DFT results

PtGeS (space group Pca21) by r²SCAN → high-frequency dielectric constant ε_∞ (r2SCAN) 15.80
ZnGaPS (space group R3m) by r²SCAN → high-frequency dielectric constant ε_∞ (r2SCAN) 7.25
PbGeO₃ (space group R-3) by r²SCAN → high-frequency dielectric constant ε_∞ (r2SCAN) 3.74
BaPb(BO3)2 (space group R-3) by r²SCAN → high-frequency dielectric constant ε_∞ (r2SCAN) 3.56
LiLaO2 (space group P21/c) by r²SCAN → high-frequency dielectric constant ε_∞ (r2SCAN) 4.14
Ag₃CuS₂ (space group I4₁/a) by r²SCAN → high-frequency dielectric constant ε_∞ (r2SCAN) 8.74
Ag₃SnTe₃ (space group P2₁/c) by r²SCAN → high-frequency dielectric constant ε_∞ (r2SCAN) 12.96
TmIn3Al8P12 (space group P1) by r²SCAN → high-frequency dielectric constant ε_∞ (r2SCAN) 7.95
NdNbO4 (space group C2/c) by r²SCAN → high-frequency dielectric constant ε_∞ (r2SCAN) 4.40
Cd2B2O5 (space group P-1) by r²SCAN → high-frequency dielectric constant ε_∞ (r2SCAN) 3.23
Cu₂CdSiSe₄ (space group Pmn2₁) by r²SCAN → high-frequency dielectric constant ε_∞ (r2SCAN) 8.15
ordered Mg₀.₈Hg₀.₂Se (space group I-4m2) by r²SCAN → high-frequency dielectric constant ε_∞ (r2SCAN) 5.08